DFT results

Calculations on C_Si-Cᵢ in 4H-silicon carbide (polytype 4H, quasicubic (k) Si lattice site, defect charge -1, total spin 1/2, point group ≈ Cs) with DFT-HSE06 yield a total spin population on the C atoms of 0.78 electrons and a total spin population on the Si atoms of 0.22 electrons. Calculations on S_C-Si_C in cubic diamond (carbon) (charge state -1, total spin 1/2, point group approx. Cs) with DD-PBE0 on HSE06 geometries yield a total spin population on the C atoms of 0.75 electrons, a total spin population on the S atoms of 0.24 electrons and a total spin population on the Si atoms of 0.01 electrons.